Simulation summary

Q: What does r2SCAN with spin–orbit coupling + Boltzmann transport with a constant mean free path give for Zr5Pb3Te [P6_3/mcm] (cell and coordinates from the r²SCAN meta-GGA) (remark: the same calculation in r2SCAN missed its lab check)?
A: The ordinary weak-field Hall coefficient at 295 K (negative if electron-like) (field along a) is 21.2 ×10⁻¹⁰ m³/C, the ordinary weak-field Hall coefficient at 295 K (negative if electron-like) (field along c) is -14.8 ×10⁻¹⁰ m³/C and the ordinary weak-field Hall coefficient at 295 K (negative if electron-like) (averaged over directions) is 9.20 ×10⁻¹⁰ m³/C.

Task: estimate the r²SCAN result for a substitutional Al impurity at the Zn site (Al_Zn) in InGaZnO4 [P2/m] (Ga and Zn ordered in rows, charge +1, Cs symmetry, local vibrational mode: the highest of 2) (remark: may lie within the host's longitudinal optical band).
Answer: share of the mode's kinetic energy (on an O 1.79 Å from the defect's Al, the higher in share of 2 such) 0.32, share of the mode's kinetic energy (on the defect's Al) 0.30 and share of the mode's kinetic energy (on an O 1.79 Å from the defect's Al, the lower in share of 2 such) 0.21

Q: What does HSE06 on r2SCAN geometries give for an In atom (bonded to 5 O; 3.91 Å from the defect) at an O vacancy (charge 0; the missing O was bonded to 2 In and 2 Ga; nearest metals Ga at 1.5 Å, Ga at 1.7 Å, In at 2.3 Å, In at 2.4 Å and Ga at 3.4 Å) in amorphous mixed oxide of indium, gallium and zinc in the atomic proportions 4:1:1 (remark: such values missed their lab check, which had only other elements; a learned potential made the glass; the structure isn't a minimum in HSE06)?
A: The quadrupole coupling C_Q of ¹¹⁵In is -250 MHz.

Task: estimate the ωB97X-D3(BJ) result for the transition state of the gas-phase reaction SiCl(CH3)3 + HOSiH2OSiH2OH → Si(CH3)3(OSiH2OSiH2OH) + HCl (singlet path; second reactant: a molecular model of a pair of neighbouring silanols; surface modeled: silica).
Answer: magnitude of the imaginary frequency 182 cm-1 and total Hirshfeld charge on the first reactant's atoms -0.08 e

Q: What does r2SCAN-D4//ωB97X-D3(BJ) give for the gas-phase dissociation MoCp(allyl)(CO) → MoCp(CO) + allyl (remark: not checked against measurements; a ground state's spin is unsure)?
A: The bond dissociation energy at 0 K is 3.24 eV.

Task: estimate the optB88-vdW//rev-vdW-DF2 result for CH2C(CH2)CO adsorbed on the Ru (10-11) facet (remark: the same calculation in rev-vdW-DF2 missed its lab check).
Answer: formation energy (against CH4(g), H2O(g) and H2(g)) 3.07 eV

Task: estimate the ωB97M-V//ωB97X-D3(BJ) result for the gas-phase dissociative electron attachment e⁻ + ZrCl3(OSiMe3) → ZrCl3⁻ + OSiMe3 (remark: not checked against measurements; a ground state's spin is unsure).
Answer: thermochemical threshold energy at 0 K 4.34 eV

Q: What does r2SCAN+rVV10 give for the reaction O-H* + MoCl5 → O-MoCl4* + HCl at a full inhibitor layer of aniline (bound by aniline + OH* → C6H6N* + H2O; 2.7 per nm²) on amorphous TiO2 with 4.1 OH/nm² (1.46 nm² of surface per supercell) (remark: not checked against measurements; one patch of a glass that a learned potential made)?
A: The reaction energy (from the separated reactants to the separated products) is -0.30 eV.

Task: estimate the HSE06 + Boltzmann transport with a constant mean free path result for LaRhGe2 [Cmcm] (r2SCAN-relaxed structure, c < a < b) (remark: not checked against measurements).
Answer: transverse orbital magnetoresistance Δρ/ρ (averaged over three axes, with field times mean free path at 100 T nm) 2.0 %, transverse orbital magnetoresistance Δρ/ρ (averaged over three axes, with field times mean free path at 1000 T nm) 43 %, longitudinal orbital magnetoresistance Δρ/ρ (averaged over three axes, with field times mean free path at 100 T nm) 0.85 % and longitudinal orbital magnetoresistance Δρ/ρ (averaged over three axes, with field times mean free path at 1000 T nm) 20 %

Task: estimate the HSE06 on r2SCAN geometries result for F-43m SiGe with [Pb_Si] = 1.5×10²¹ cm⁻³ (6.25% of Si sites) (periodically doped ordered alloy, neutral impurities, r2SCAN cell parameters from before doping, excluding SOC) (remark: not checked against measurements).
Answer: number of free carriers per dopant in the host's bands 0.00, theoretical band gap of the undoped host 1.091 eV and theoretical gap between the doped cell's filled and empty bands (at the sampled k-points) 0.975 eV

Task: estimate the LAK on r2SCAN geometries result for a Ga atom (bonded to 4 O; 3.20 Å from the defect) at an O vacancy holding two H (charge +2; as one H on metal and a hydroxyl; the missing O was bonded to 2 In and 1 Zn; nearest metals In at 1.9 Å, Zn at 2.3 Å, In at 2.6 Å, Ga at 2.9 Å and Ga at 3.3 Å) in amorphous mixed oxide of indium, gallium and zinc in the atomic proportions 3:2:1 (remark: such values missed their lab check; a learned potential made the glass).
Answer: quadrupole coupling C_Q of ⁷¹Ga -11.2 MHz

Task: estimate the HSE06-D3(BJ)//r2SCAN+rVV10 result for the reaction GeH4(g) + Cl* → H* + GeH3Cl(g) (exchange with a surface group; the two bonds swap partners) at a surface Ge atom on chlorine-terminated Ge(110) surface (slab model with a 1.36 nm² lateral cell) (remark: not checked against measurements; includes a rearrangement after desorption; includes the strain of a crowded layer).
Answer: overall barrier (largest rise from any state to a later one, desorption included) 1.90 eV

Task: estimate the r2SCAN + Landauer transport result for the asymmetric 56.4° tilt grain boundary about [111], (-5 9 -4)/(-18 7 11) in fcc Cu (remark: this method missed its lab check; a lower structure may exist; may depend on the cell's size; may not be converged).
Answer: specific resistance 0.155 fΩ m², mean electron reflection probability (incident from the (-5 9 -4) grain) 14.7 %, mean electron reflection probability (incident from the (-18 7 11) grain) 15.2 % and Landauer conductance per area 0.9638 ×10¹⁵ S/m²

Q: What does transition-state theory on rev-vdW-DF2//r2SCAN+rVV10 give for the etch step (*Si)GeHF2 → *SiH + GeF2(g) (GeF2 leaving) on Si(111) with one H on each top Si atom (periodic surface cell, 1.15 nm² in area) (remark: r2SCAN+rVV10 missed its lab check on barriers)?
A: The log10 of the rate constant of crossing the barrier in s⁻¹ (25 °C) is -15.1, the log10 of the rate constant of crossing the barrier in s⁻¹ (250 °C) is -3.1 and the log10 of the rate constant of crossing the barrier in s⁻¹ (600 °C) is 3.3.

Task: estimate the GGA-PBEsol result for ThSi2-type BaGe2 [I41/amd] (r2SCAN structure).
Answer: mean Fermi velocity 4.76 ×10⁵ m/s

Q: What does HSE give for gamma-TiAl [P4/mmm] (cell and coordinates from the r²SCAN meta-GGA)?
A: The ballistic conductance per area (across the (001) plane) is 0.654 ×10¹⁵ S/m², the ballistic conductance per area (across the (100) plane) is 0.781 ×10¹⁵ S/m², the ballistic conductance per area (across the (110) plane) is 0.821 ×10¹⁵ S/m², the ballistic conductance per area (across the (101) plane) is 0.779 ×10¹⁵ S/m² and the ballistic conductance per area (across the (111) plane) is 0.820 ×10¹⁵ S/m².

Task: estimate the r²SCAN result for an O atom (bonded to 1 Ga and 2 Zn; 3.28 Å from the defect) at interstitial H (charge +1; as a hydroxyl; nearest metals Zn at 2.4 Å, In at 2.4 Å, Zn at 2.5 Å, Zn at 2.7 Å and Zn at 2.7 Å) in amorphous In-Ga-Zn oxide (In:Ga:Zn = 1:3:2) (remark: not checked against measurements; a learned potential made the glass; without the cell's charged background, about 0.2 eV higher per unit of positive charge; with the core hole its sign may differ).
Answer: initial-state O 1s binding-energy shift (relative to its element's mean in the defect-free film) -0.39 eV and initial-state O 1s binding-energy shift (relative to the same atom without the defect) 0.11 eV

Q: What does PBE0-D3(BJ)//ωB97X-D3(BJ) give for the dipolar dissociation (DD) channel e⁻ + SnCl2(OH2) → Cl⁻ + [SnCl(OH2)]⁺ + e⁻ (gas phase) (remark: not checked against measurements)?
A: The thermochemical threshold energy at 0 K is 6.95 eV.

Task: estimate the r2SCAN with spin–orbit coupling result for Y4PtGa12 [Im-3m] (cell and coordinates from the r²SCAN meta-GGA).
Answer: ballistic conductance per area (across the (001) plane) 0.268 ×10¹⁵ S/m², ballistic conductance per area (across the (110) plane) 0.266 ×10¹⁵ S/m² and ballistic conductance per area (across the (111) plane) 0.273 ×10¹⁵ S/m²

Q: What does r²SCAN give for a substitutional P impurity at the O site (P_O) in α-quartz SiO2 (lowest-energy configuration for each charge state) (remark: not checked against measurements)?
A: The relaxation volume (charge -1, Fermi level at the valence band top) is 29.2 Å³, the relaxation volume (charge -1, Fermi level at the conduction band bottom) is 14.3 Å³, the slope of the formation energy with tensile biaxial strain in the (001) plane (charge -1, Fermi level at the valence band top) is -135 meV/%, the slope of the formation energy with tensile strain under uniaxial stress along [100] (charge -1, Fermi level at the valence band top, minimum over orientations) is -84 meV/% and the slope of the formation energy with tensile strain under uniaxial stress along [100] (charge -1, Fermi level at the valence band top, maximum over orientations) is -40 meV/%.

Q: What does r2SCAN+rVV10 give for bis(2,4-dimethylpentadienyl)ruthenium adsorbed on clean (001) surface of C54-type TiSi2 (1.57 nm² of surface per supercell) (remark: crowded by its periodic images; includes a rearrangement of the surface; the adsorbed molecule has a nearly broken bond; the slab has a lower form)?
A: The shortest distance from the molecule's Ru to the surface's Si is 2.42 Å, the shortest distance from the molecule's C to the surface's Ti is 2.31 Å, the elongation of the molecule's most stretched Ru-C bond on adsorption is 85 % and the net Bader charge of the adsorbed molecule is -1.27 e.

Q: What does GGA-PBEsol give for Ag substituting for Al at the Σ5 (210)[001] symmetric tilt grain boundary in L12 Al3Sc (one solute atom per 1.12 nm²) (remark: not checked against measurements)?
A: The Rice-Wang change in the work of separation per solute atom (negative if embrittling) (solute left where the cleavage finds it) is 0.75 eV.

Q: What does r2SCAN+rVV10//rev-vdW-DF2 give for Al(acac) adsorbed on Ir(111) (acac: acetylacetonate) (remark: the same calculation in rev-vdW-DF2 missed its lab check)?
A: The formation energy (against Al(s), CH4(g), H2O(g) and H2(g)) is 1.80 eV.

Task: estimate the one-shot HSE06 on r2SCAN+rVV10 orbitals and geometries result for a free-standing (101) film of 5 cation layers cut from tetragonal (P42/nmc) Hf0.5Zr0.5O2 (indexed on a 3.6 × 3.6 × 5.2 Å cell, Hf and Zr in alternate planes, with 2 × (O replaced by NH) on each face per 45 Å² cell) (remark: not checked against measurements; sensitive to the arrangement of H; the k-mesh can miss a band edge).
Answer: electron affinity (from the bulk band edge, face with the higher vacuum level) 1.38 eV and electron affinity (from the bulk band edge, face with the lower vacuum level) 1.34 eV